Calculated properties

Calculations on tetragonal Cs$_{2}$AuH$_{5}$ (space group I4mm, tetragonal) ((001) biaxial strain, ε = -1%) with optB88-vdW yield a CBM effective mass of 0.69 m_0.